{"compound": "AgHf2Se4", "space_group": "P63/mmc", "method": "r2SCAN+rVV10", "density [g/cm³]": 8.07, "energy above competing phases [meV/atom]": 147, "cohesive energy [eV/atom]": 5.08, "states at Fermi level [per eV per atom]": 0.35}
{"compound": "Ti2GeO2", "space_group": "P1", "method": "r2SCAN", "density [g/cm³]": 5.37, "energy above competing phases [meV/atom]": 91, "cohesive energy [eV/atom]": 5.99, "states at Fermi level [per eV per atom]": 0.29}
{"compound": "W4Tc", "space_group": "I4/m", "method": "r2SCAN", "density [g/cm³]": 17.73, "energy above competing phases [meV/atom]": 30, "cohesive energy [eV/atom]": 7.60, "states at Fermi level [per eV per atom]": 0.66}
{"compound": "monoclinic TaHfCuTe5", "space_group": "C2/m, No. 12", "method": "r2SCAN+rVV10", "density [g/cm³]": 7.67, "energy above competing phases [meV/atom]": 53, "cohesive energy [eV/atom]": 4.48, "states at Fermi level [per eV per atom]": 0.19}
{"compound": "ZB indium(III) phosphide", "method": "r2SCAN+rVV10", "density [g/cm³]": 4.75, "energy above competing phases [meV/atom]": -251, "cohesive energy [eV/atom]": 3.45, "experiment": "density 4787 kg/m³ (cubic -43m), cohesive energy 3.3 eV per atom (zincblende)"}
{"compound": "monoclinic RuMn3TiP4", "space_group": "P2_1/m, No. 11", "method": "r2SCAN+rVV10", "density [g/cm³]": 5.99, "energy above competing phases [meV/atom]": 72, "cohesive energy [eV/atom]": 4.74, "states at Fermi level [per eV per atom]": 0.60}
{"compound": "NiTi2Te5", "space_group": "P-3m1", "method": "r2SCAN+rVV10", "density [g/cm³]": 6.33, "energy above competing phases [meV/atom]": 18, "cohesive energy [eV/atom]": 4.07, "states at Fermi level [per eV per atom]": 0.46}
{"compound": "tetragonal Cu4Nb", "space_group": "I-4, No. 82", "method": "r2SCAN", "density [g/cm³]": 8.96, "energy above competing phases [meV/atom]": 103, "cohesive energy [eV/atom]": 4.31, "states at Fermi level [per eV per atom]": 0.71}
{"compound": "Ti2Mo3Al5", "space_group": "R-3m", "method": "r2SCAN", "density [g/cm³]": 5.56, "energy above competing phases [meV/atom]": 269, "cohesive energy [eV/atom]": 4.54, "states at Fermi level [per eV per atom]": 0.64}
{"compound": "monoclinic In3FeCaO4", "space_group": "Cm, No. 8", "method": "r2SCAN", "density [g/cm³]": 6.53, "energy above competing phases [meV/atom]": 72, "cohesive energy [eV/atom]": 4.50, "states at Fermi level [per eV per atom]": 0.12}
{"compound": "monoclinic VOSe", "space_group": "P2_1/c, No. 14", "method": "r2SCAN+rVV10", "density [g/cm³]": 4.98, "energy above competing phases [meV/atom]": 80, "cohesive energy [eV/atom]": 5.21}
{"compound": "rhombohedral Ga4Cu4MgSc3Li3", "space_group": "R3m, No. 160", "method": "PBEsol", "density [g/cm³]": 5.25, "energy above competing phases [meV/atom]": 43, "states at Fermi level [per eV per atom]": 0.33}
{"compound": "monoclinic Au2Pd2Mn", "space_group": "C2/m, No. 12", "method": "r2SCAN", "density [g/cm³]": 13.78, "energy above competing phases [meV/atom]": 29, "cohesive energy [eV/atom]": 3.97, "states at Fermi level [per eV per atom]": 0.35}
{"compound": "monoclinic MoHfCl8", "space_group": "P2, No. 3", "method": "r2SCAN+U+rVV10", "density [g/cm³]": 3.56, "energy above competing phases [meV/atom]": 9}
{"compound": "rhombohedral BeCuSCl", "space_group": "R3m, No. 160", "method": "r2SCAN", "density [g/cm³]": 3.55, "energy above competing phases [meV/atom]": 107, "cohesive energy [eV/atom]": 3.89}
{"compound": "orthorhombic Ru2SrSi", "space_group": "Cmcm, No. 63", "method": "r2SCAN", "density [g/cm³]": 6.43, "energy above competing phases [meV/atom]": 82, "cohesive energy [eV/atom]": 5.17, "states at Fermi level [per eV per atom]": 0.32}
{"compound": "MnFeF5", "space_group": "P21/c", "method": "r2SCAN+U", "density [g/cm³]": 3.73, "energy above competing phases [meV/atom]": 17}
{"compound": "trigonal Cu4Ge2Sb5", "space_group": "P3, No. 143", "system": "spin-unpolarized", "method": "r2SCAN+rVV10", "density [g/cm³]": 6.63, "cohesive energy [eV/atom]": 3.40, "states at Fermi level [per eV per atom]": 0.195}
{"compound": "orthorhombic Mo4CP2", "space_group": "Pbam, No. 55", "method": "r2SCAN", "density [g/cm³]": 7.96, "energy above competing phases [meV/atom]": 98, "cohesive energy [eV/atom]": 5.64, "states at Fermi level [per eV per atom]": 0.63}
{"compound": "monoclinic cobalt monoxide", "space_group": "C2/m, No. 12", "method": "r2SCAN+U", "density [g/cm³]": 6.42, "energy above competing phases [meV/atom]": 34, "experiment": "CoO (Fm-3m): density 6.44 g/cm³ (single crystal, 298 K)"}
{"compound": "triclinic TlRb7Ge7SiTe12", "space_group": "P1, No. 1", "method": "r2SCAN+rVV10", "density [g/cm³]": 4.72, "energy above competing phases [meV/atom]": 111, "cohesive energy [eV/atom]": 3.04}
{"compound": "tetragonal SnMg2Ba", "space_group": "P4/nmm, No. 129", "method": "r2SCAN", "density [g/cm³]": 4.09, "energy above competing phases [meV/atom]": 22, "cohesive energy [eV/atom]": 2.68, "states at Fermi level [per eV per atom]": 0.18}
{"compound": "La2NbAg", "space_group": "P4/nmm", "method": "r2SCAN", "density [g/cm³]": 6.99, "energy above competing phases [meV/atom]": 61, "cohesive energy [eV/atom]": 4.37, "states at Fermi level [per eV per atom]": 0.97}
{"compound": "trigonal Sn2Al2BeN4", "space_group": "P3m1, No. 156", "method": "r2SCAN+rVV10", "density [g/cm³]": 4.99, "energy above competing phases [meV/atom]": 346, "cohesive energy [eV/atom]": 4.81}
{"compound": "hexagonal WV3N4", "space_group": "P-6m2, No. 187", "method": "r2SCAN", "density [g/cm³]": 9.12, "energy above competing phases [meV/atom]": 16, "cohesive energy [eV/atom]": 6.26, "states at Fermi level [per eV per atom]": 0.31}
{"compound": "h-lutetium manganite", "space_group": "P6_3cm, No. 185", "method": "r2SCAN+U", "density [g/cm³]": 7.72, "energy above competing phases [meV/atom]": -35}
{"compound": "α′-CoFe", "method": "r2SCAN", "density [g/cm³]": 8.34, "energy above competing phases [meV/atom]": -21, "cohesive energy [eV/atom]": 4.91, "states at Fermi level [per eV per atom]": 0.32, "experiment": "density 8.23 g/cm³ (wairauite, calculated from X-ray cell)"}
{"compound": "tetragonal Zn4Pt3Rh", "space_group": "P4/mmm, No. 123", "method": "r2SCAN", "density [g/cm³]": 14.23, "energy above competing phases [meV/atom]": 14, "cohesive energy [eV/atom]": 4.14, "states at Fermi level [per eV per atom]": 0.19}
{"compound": "hexagonal CuLa3O5", "space_group": "P6_3/mmc, No. 194", "method": "r2SCAN", "density [g/cm³]": 6.01, "energy above competing phases [meV/atom]": 308, "cohesive energy [eV/atom]": 6.18}
{"compound": "cubic Os3Ta", "space_group": "Pm-3m, No. 221", "method": "r2SCAN", "density [g/cm³]": 20.94, "cohesive energy [eV/atom]": 8.23, "states at Fermi level [per eV per atom]": 0.966}
{"compound": "orthorhombic RhCo2Si", "space_group": "Cmcm, No. 63", "method": "r2SCAN", "density [g/cm³]": 8.74, "energy above competing phases [meV/atom]": 144, "cohesive energy [eV/atom]": 5.18, "states at Fermi level [per eV per atom]": 0.60}
{"compound": "triclinic SnSc2SiSe6", "space_group": "P-1, No. 2", "method": "r2SCAN+rVV10", "density [g/cm³]": 4.38, "energy above competing phases [meV/atom]": 27, "cohesive energy [eV/atom]": 4.50}